1. trigonal Ga2NAs [P3m1]: DFT (PBEsol) resistivity from phonons at 300 K (in the basal plane) 34.78 μΩ cm, resistivity from phonons at 300 K (along c) 63.17 μΩ cm, electron-phonon coupling constant λ 0.273, electrons' mean free path at 300 K 11.96 nm
2. Ti2TaNbC4 [P4mm]: DFT (r2SCAN) resistivity from phonons at 300 K (in the basal plane) 16.86 μΩ cm, resistivity from phonons at 300 K (along c) 36.92 μΩ cm, electron-phonon coupling constant λ 0.471, electrons' mean free path at 300 K 6.329 nm